First-principles data

compound & symmetry & case & functional & remark & result \\
\hline
a single S adatom on Ni(111) & - & - & RPBE & - & nearest-neighbor Ni distance at the saddle point of the minimum-barrier hop 2.11 Å; elevation above the unadsorbed surface's outermost atom at the activated state of the easiest hop 1.58 Å; Bader charge in the transition state (TS) of the easiest hop -0.51 e; size of the adatom's Hirshfeld spin moment at the activated state of the easiest hop 0.09 μB \\
an O vacancy near the interface of amorphous Al2O3 on amorphous In3GaZn2O8 & - & 1.2 Å into the amorphous Al2O3 from interface 1, at a site bonded to 3 Al & HISS & one site in one model; shallow levels aren't counted; a lower structure may be missing & thermodynamically stable charge state for all Fermi levels in the gap of amorphous In$_3$GaZn$_2$O$_8$ 2 e \\
a-In–Ga–Zn–O with cation ratio In:Ga:Zn = 3:1:2 & - & Ga atom (bonded to 4 O; 3.45 Å from the defect) at an O vacancy (charge +2; the missing O was bonded to 2 In and 1 Ga; nearest metals In at 2.3 Å, In at 2.4 Å, Ga at 2.6 Å, Zn at 3.4 Å and Ga at 3.5 Å) & LAK on r²SCAN geometries & such values missed their lab check; a learned potential made the glass & ⁷¹Ga C_Q -18.3 MHz \\
dehydrated amorphous SiO$_2$ with strained, exposed Si sites and 1.4 free OH/nm² & - & surface Si atom (bonded to 3 O, and to Cl of the adsorbate; 1.5 Å below the adsorbate-free surface's top heavy atom) beside reacted Si2Cl6 (split into Cl5Si2 (on O) and Cl (on Si)), coverage 0.69 per nm² & r²SCAN ΔSCF on r²SCAN+rVV10 geometries & its lab check passed, but had no case like this; one small patch, and a learned potential made the glass; the surface is metastable, as it has a lower form; other products may be lower & Si 2p3/2 core-electron binding energy (CEBE) from the adsorbate-free substrate's vacuum level on a scale anchored to one measured line 109.07 eV; ΔBE(Si 2p3/2) vs. the substrate peak 0.26 eV; Si 2p3/2 core-level shift excluding final-state screening, relative to the same line of the substrate 0.41 eV; core-hole screening contribution to the Si 2p3/2 BE shift relative to the substrate signal -0.15 eV \\
clean TiN(100) & - & reaction CHO2* → H* + CO2 at a full inhibitor layer of HCOOH (bound by HCOOH → CHO2* + ½ H2; 5.6 per nm²), 1.78 nm² cell & transition-state theory on optB88-vdW//r²SCAN+rVV10 & r2SCAN+rVV10 missed its lab check on layers' densities and losses; a higher saddle may lie on the way & E$_a$(forward, 250 °C) in the Arrhenius rate law 1.97 eV; log10 k$_{fwd}$ (k$_{fwd}$ in s⁻¹) at 250 °C -4.6; log10 of the rate constant of the reverse reaction in s⁻¹ at 250 °C 12.3 \\
a-In–Ga–Zn–O with cation ratio In:Ga:Zn = 2:1:3 & - & In atom (neighbours O at 2.06, 2.09, 2.11, 2.13 and 2.17 Å; nearest metal Ga at 2.86 Å; 4.71 Å from the defect) at an O vacancy holding one H (charge 0; as H on metal; the missing O was bonded to 1 In and 3 Zn; nearest metals Zn at 1.9 Å, Zn at 2.2 Å, In at 2.2 Å, Zn at 2.4 Å and Zn at 3.2 Å) & HSE06 on r²SCAN geometries & not checked against measurements; a learned potential made the glass; it may ionize in a larger cell; this method's Ga and In couplings were 30 to 70% too small in two measured radicals; the isotropic part lacks core polarization; this form is never the stable one in HSE06 & Fermi contact term for ¹¹⁵In 105 MHz; ¹¹⁵In HFCC (smallest-magnitude principal component) 101 MHz; ¹¹⁵In A-tensor principal value (middle by absolute value) 102 MHz; ¹¹⁵In hyperfine coupling tensor principal component (largest in magnitude) 113 MHz \\
SiO2 on Si(001) under 1.5% biaxial compression & - & Si dangling bond (backed by three Si, a model of the Pb1 centre) near the interface, 1.0 Å into the Si from interface 1 & HSE06 & one site in one model; this method missed its lab check & 29Si isotropic hyperfine interaction at the main spin-bearing atom, charge state 0 -337.5 MHz \\
freestanding (111)-oriented ZrO$_2$ thin film 5 cation layers thick, cut from the ferroelectric orthorhombic Pca2_1 phase & - & polar axis c, 1×2 cell, with 1 × (F⁻ added on the positive face and O replaced by F on the negative face) per 92 Å² cell & r²SCAN+rVV10 & not checked against measurements; includes the effect of the field from its faces' net charge & half the slab's total excess 2D stress along the 7.17 Å lattice vector (tensile positive) 3.24 N/m; surface excess stress per side of the slab, at right angles to the 7.17 Å cell axis (negative if compressive) 2.79 N/m; abs. excess shear stress (per face, along the 7.17 Å cell axis) 0.01 N/m \\
solid Ti(C5H4tBu)2Cl2 & - & molecular crystal, space group P21, 2 formula units per primitive cell & rev-vdW-DF2 & this method missed its lab check on differences between like compounds; this functional's sublimation energies depend on the pseudopotentials & vibrationless sublimation energy Δ$_{sub}$E at 0 K 146.1 kJ mol⁻¹; sublimation enthalpy at 298 K, estimated as the static lattice energy magnitude minus 2RT 141.2 kJ mol⁻¹; cohesive energy of the crystal relative to unrelaxed molecules 150.8 kJ mol⁻¹; monomer relaxation energy E(optimized) − E(crystal geometry) -4.7 kJ mol⁻¹ \\
Nb3Al2N & P4132 & r2SCAN structure & r²SCAN + Boltzmann transport with a constant mean free path & this method missed its lab check & ordinary R$_H$ at 295 K (low-field limit, negative if electron-like) 13.5 ×10⁻¹⁰ m³/C \\
phosphosilicate glass (PSG) with P:Si = 1:8 (Si$_{32}$P$_4$O$_{74}$ model) & - & one CO2 molecule, at one cell's bottleneck, in a ring of 10 Si and 10 O atoms, centred 2.09 Å from the nearest atom of the undisturbed glass, closest contact C to O 2.52 Å & PBE0-D3(BJ) on r²SCAN+rVV10 geometries & not checked against measurements; the glass is a bond-switching model & percolation barrier for permeation through the glass, measured from the free gas 0.77 eV; bottleneck energy of the easiest diffusion path through the glass, relative to the most stable site 1.18 eV \\
pair of neutral Sb and Xe atoms in vacuum & - & lowest electronic state found, positive if the Xe end is positive & scalar-relativistic r²SCAN & - & μ(R = 0.8 Å) -0.82 D; μ(R = 0.9 Å) 0.69 D; μ(R = 1 Å) 1.48 D; μ(R = 1.1 Å) 2.29 D; μ(R = 1.2 Å) 2.86 D; μ(R = 1.3 Å) 3.22 D \\
H$_2$O(ads) on clean Ru(0001) & - & coverage 0.99 per nm², intact & RPA@PBEsol//r²SCAN+rVV10 & this method missed its lab check & adsorption energy, negative when adsorption is favourable -0.46 eV \\
isolated slab of 10 cation layers cleaved from bulk α-Ga$_2$O$_3$ (corundum, R-3c) along the (0001) plane & - & indexed on a 5.0 × 5.0 × 13.4 Å cell, bare & r²SCAN+rVV10 & not checked against measurements & layer-averaged bond length for cation layer 1 (layer 1 outermost, both faces averaged) 1.891 Å; layer-averaged bond length for cation layer 2 (layer 1 outermost, both faces averaged) 1.988 Å; layer-averaged bond length for cation layer 3 (layer 1 outermost, both faces averaged) 1.988 Å; layer-averaged bond length for cation layer 4 (layer 1 outermost, both faces averaged) 1.983 Å; layer-averaged bond length for cation layer 5 (layer 1 outermost, both faces averaged) 1.984 Å \\
free-standing (110) slab of monoclinic (P21/c) Hf$_{0.5}$Zr$_{0.5}$O$_2$ with 8 cation layers & - & Hf and Zr in alternate planes, with 2 × (O replaced by 2 F) on each face per 38 Å² cell & one-shot HSE06 on r²SCAN+rVV10 orbitals and geometries & not checked against measurements & surface energy per unit area (mean of both faces, relative to the crystal and free HF and H2O at 0 K) -0.37 J/m²; E − E$_{ref}$ (ref.: bulk monoclinic P21/c with isolated HF and H$_2$O at 0 K) -111.3 meV per cation; bulk energy difference ΔE, parent phase minus monoclinic (P21/c) phase 0.1 meV per cation; reaction energy relative to the bare film per O replaced by 2 F, consuming HF and releasing H$_2$O (negative if favorable) -2.166 eV; IP − IP_bare (each from the bulk valence band edge and averaged over both faces) 3.61 eV \\
gaseous GeH3(iBu) & - & name: isobutylgermane & ωB97X-D3(BJ) & - & q$_{Hirshfeld}$(Ge) 0.27 e; Hirshfeld charge on each terminal H atom bonded to the central Ge -0.07 e; Hirshfeld charge on the isobutyl ligand -0.06 e \\
gas-phase ligand exchange SiHCl3 + Al(N(CH3)2)3 → SiHCl2N(CH3)2 + Al(N(CH3)2)2Cl & - & - & r²SCAN-D4//ωB97X-D3(BJ) & not checked against measurements & enthalpic barrier at 298 K from infinitely separated reactants along the singlet reaction path -12.8 kJ mol⁻¹ \\
gadolinium-doped HfO$_2$ in the polar Pca2_1 phase, Gd on 6.25% of cation sites with compensating V_O on 1.56% of O sites & - & (111) film at 0% biaxial strain, one quasi-random Hf30Gd2O63 cell, single domain, axis 1 the long one and 3 along the polarization as counted from fluorite & PBEsol & not checked against measurements & clamped-film piezoelectric coefficient d$_{33}$,f along the film normal -1.92 pm/V \\
antimony-doped SnO$_2$ (space group P42/mnm) with 6.25% of the tin substituted (1.7×10²¹ dopant atoms/cm³) & - & periodic array of neutral dopants, at the undoped r2SCAN lattice, no spin-orbit coupling & HSE06 on r²SCAN geometries & not checked against measurements & rms electron–impurity matrix element times supercell volume at momentum transfer 0.82 Å⁻¹, 1.90 eV from the band edge 100 eV Å³ \\
CF$_3$COOH adsorbed at the bare (101) facet of anatase-phase TiO$_2$ & - & coverage 0.86 per nm², intact & RPBE-D3//r²SCAN+rVV10 & not checked against measurements & adsorption energy, negative when adsorption is favourable -0.91 eV \\
interstitial H near the Si(001)/Si$_3$N$_4$ interface & - & 1.0 Å into the Si from interface 1, bonded to 1 N at charge +1, bonded to 1 Si at charge -1, Fermi level at the VBM of Si, against H2 molecules & HISS & one site in one model; not checked against measurements & formation energy (q = +1) -0.49 eV; formation energy (q = 0) 0.78 eV; formation energy (q = -1) 1.63 eV \\
gas-phase dissociation Bi(NMe2)2 → Bi(NMe2) + NMe2 & - & - & ωB97M-V//ωB97X-D3(BJ) & not checked against measurements; a ground state's spin is unsure & bond dissociation energy (BDE) at 0 K 1.44 eV \\
Mo3Si & Pm-3n & free-standing 0.67 nm thick (100) film, 5 atomic layers, both faces Mo/Si-terminated, 300 K, current along the more conductive in-plane <100> axis & PBEsol + non-self-consistent spin-orbit coupling on rescaled r²SCAN geometries & not checked against measurements & ballistic-limit G/W 8.10 G₀/nm; Sharvin conductance per unit area 0.939 ×10¹⁵ S/m²; ballistic conductance per unit area relative to bulk 1.17; conductivity relative to bulk at the same constant relaxation time 0.863 \\
gas-phase dissociative ionization e⁻ + ZrF4(NCMe) → ZrF4 + MeCN⁺ + 2 e⁻ & - & NCMe: acetonitrile & ωB97M-V//ωB97X-D3(BJ) & not checked against measurements & thermodynamic threshold energy at 0 K 12.62 eV \\
wurtzite ZnO & - & Cu replacing Zn, charge +1, spin 1, about C1 symmetry, nucleus: Cu with 4 O at 1.88 to 1.91 Å, part of the defect and with the most spin & DD-PBE0 on HSE06 geometries & not checked against measurements; the sign means little, as η is near 1 & ⁶³Cu quadrupole coupling constant C$_Q$ -55.5 MHz \\
gas-phase reaction SnH3(OtBu) → SnH2(OtBu) + H & - & - & a collision-limit estimate on ωB97M(2)//PBE0-D3(BJ) & not checked against measurements & upper limit of log10 k∞ (k∞ in s⁻¹) at 200 °C -17.5; upper limit of log10 k∞ (k∞ in s⁻¹) at 300 °C -11.5; upper limit of log10 k∞ (k∞ in s⁻¹) at 400 °C -7.3 \\
amorphous Ta$_2$O$_5$ film surface with an areal OH density of 4.7/nm² & - & reaction O-H* + HfCl4 → O-HfCl3* + HCl at a full inhibitor layer of trimethoxy(propyl)silane (bound by Si(nPr)(OMe)3 + H* → SiC5H13O2* + CH4O; 1.6 per nm²), less one molecule per cell,, 1.27 nm² cell, gas at 10 Pa & transition-state theory on r²SCAN+rVV10 & not checked against measurements; one patch of a glass that a learned potential made; the slab has a lower form; with estimated vibrations & Arrhenius activation energy E$_a$ with the adsorbed state as initial state, T = 250 °C 0.61 eV; log10 of the prefactor of the reaction from the adsorbed state in s⁻¹ at 250 °C 13.1; log10 of the rate constant from the adsorbed state in s⁻¹ at 250 °C 7.2; log10 of the fraction of impinging molecules that react at 250 °C 0.0 \\
rutile SnO2 & P42/mnm & Ge on Sn's site, neutral & PBEsol & - & on-site spring constant k$_{min}$ of germanium in the most compliant direction 16.6 eV/Å²; on-site IFC of Ge (intermediate axis) 17.8 eV/Å²; largest eigenvalue of the on-site force-constant matrix of Ge 26.2 eV/Å² \\
Sn–O bond cleavage in Sn(OH)$_3$-OSn(OH)$_3$ (a cluster model of SnO$_2$) by OH⁻ in aqueous solution & - & no further explicit waters, etchant at 1 mol/L, hydrolysis & ωB97M-V/SMD//B3LYP-D4 & this method missed its lab check; the metal has fewer neighbors than in many solids, so may react far more easily than its film; the metal may hold too few waters; with so few waters the separated reactants lie too high, so the etchant seems too reactive; ωB97M-V's barriers on metals are below measured ones; forms with a further bridge, which can be much lower, were left out & Gibbs energy of activation at 25 °C taken as the largest increase from the reactants or any preceding minimum 98.9 kJ mol⁻¹; log10 of the pseudo-first-order Eyring rate constant per bond in s⁻¹ at 25 °C and 1 mol/L etchant -4.5 \\
the gas-phase reaction [B(NH2)3]2 → 2 B(NH2)3 & - & - & ωB97M-V//PBE0-D3(BJ) & not checked against measurements; the dimer is a loose pair & dissociation enthalpy ΔH at 298 K 14.0 kJ mol⁻¹; reaction Gibbs free energy at 298 K and 1 bar -32 kJ mol⁻¹; reaction Gibbs free energy at 500 K and 1 bar -63 kJ mol⁻¹; reaction Gibbs free energy at 700 K and 1 bar -93 kJ mol⁻¹ \\
amorphous HfO$_2$ film surface with an areal OH density of 6.7/nm² & - & reaction [C5H7O2]* + Hf(MeCp)2Me(OMe) → Me* + [C5H7O2]Hf(MeCp)2(OMe)* (Hf(MeCp)2Me(OMe) = methoxo(methyl)bis(methylcyclopentadienyl)hafnium) at a full inhibitor layer of acetylacetone (enol) (bound by Hacac + OH* → C5H7O2* + H2O; 3.3 per nm²), less one molecule per cell,, 1.19 nm² cell, gas at 10 Pa & transition-state theory on r²SCAN+rVV10 & not checked against measurements; a product has no bond to the surface, and might desorb; one patch of a glass that a learned potential made; the product can fall back, so it assumes a further step that takes 1 s; with estimated vibrations & log₁₀ of the net reaction rate per surface site (s⁻¹) at 150 °C, side reactions ignored -23.6; log₁₀ of the net reaction rate per surface site (s⁻¹) at 250 °C, side reactions ignored -21.3; log₁₀ of the net reaction rate per surface site (s⁻¹) at 350 °C, side reactions ignored -20.7 \\
clean Co(0001) surface & - & reaction [C5H7O2]* + MoCl5 → Cl* + [C5H7O2]MoCl4* at a full inhibitor layer of acetylacetone (enol) (bound by Hacac → C5H7O2* + ½ H2; 2.7 per nm²), 1.47 nm² cell, gas at 10 Pa & transition-state theory on rev-vdW-DF2//r²SCAN+rVV10 & not checked against measurements; each molecule is taken to wait as the bound ion; from a constrained structure, not a true saddle; the adsorbed precursor is ionized, so this holds only at about one per cell; the product can fall back, so it assumes a further step that takes 1 s; the rate leaves out the wait in a deeper state, so may be far too fast; the top may be a constrained point on the way into the layer; with estimated vibrations & log₁₀ of the net reaction rate per surface site (s⁻¹) at 250 °C, side reactions ignored -5.6; log₁₀ of the net reaction rate per surface site (s⁻¹) at 400 °C, side reactions ignored -6.1; log₁₀ of the net reaction rate per surface site (s⁻¹) at 550 °C, side reactions ignored -7.5 \\